First-principles data

## beta-hafnium molybdate
hybrid DFT (HSE06) results
high-frequency dielectric constant: 4.19
index of refraction: 2.05
birefringence: 0.053
reflectance in the transparent region below the gap: 0.118
electronic polarizability αe: 17.5 Å³ per formula unit

## Ba2BiCa2SSb (space group I4mm, tetragonal)
r²SCAN and r²SCAN+rVV10 results
high-frequency dielectric constant: 8.87
ionic dielectric constant: 15.3
index of refraction: 2.98
birefringence: 0.220
reflectance in the transparent region below the gap: 0.247
electronic polarizability αe: 42.9 Å³ per formula unit